Computed values

HSE06 hybrid DFT run on monoclinic hafnia (P21/c), Nb_Hf-F_i associate, charge -2, spin 1, about C1 symmetry, nucleus: Hf with 7 O at 2.01 to 2.27 Å, 3.37 Å from the atom with the most spin (remark: hardly checked against measurements for such a metal; the isotropic part lacks core polarization) finished: isotropic hyperfine coupling constant of ¹⁷⁷Hf = 6.78 MHz, dipolar ¹⁷⁷Hf hyperfine coupling constant T (A∥ = a_iso + 2T) = -0.16 MHz